ordered Ge0.5Si2Sn0.5C2 in P3m1, V_C[0] defect (site 3 of 4), relative to the pure elements, supercell of 30 atoms | r2SCAN+rVV10 (remark: doubtful: it includes the strain energy of another functional's geometry) | ΔEf: 2.86 eV
GeBi4Te7 in P-3m1, V_Te[0] defect (site 1 of 4), relative to the pure elements, supercell of 36 atoms | r2SCAN+rVV10 | ΔEf: 1.82 eV
Sn2Pb3Se4Te in I4mm, V_Pb[0] defect (next to 5 Se and 1 Te), relative to the pure elements, supercell of 30 atoms | DFT (LDA) | ΔEf: 2.13 eV
Li3PS2Se2 in Fmm2, Se_S[0] defect, relative to the pure elements, supercell of 32 atoms | PET-MAD-S 1.6 (machine-learned potential) | ΔEf: 0.41 eV
monoclinic Ga2S3, V_S[0] defect (site 2 of 3), Ga-rich environment, 30 atoms per supercell | PET-OMat-S (machine-learned potential) | ΔEf: 1.59 eV
GeBiSbSe4 in R3m, Se_i[0] defect, relative to the pure elements, supercell of 28 atoms | PET-MAD-S 1.6 (machine-learned potential) (remark: doubtful: it includes the strain energy of another functional's geometry) | ΔEf: 1.51 eV
ordered In0.5Ga0.5N in P3m1, V_N[0] defect (next to 1 Ga and 3 In), +1% biaxial strain in the (0001) plane of the ordered structure, 36-atom supercell, referenced to the pure elements | SevenNet-0 (machine-learned potential) | ΔEf: 1.48 eV
W2MoSi6 in Fmmm, V_Si[0] defect (next to 1 Mo, 5 Si and 4 W), relative to the pure elements, supercell of 27 atoms | DFT-PBE (remark: doubtful: it includes the strain energy of another functional's geometry) | ΔEf: 2.68 eV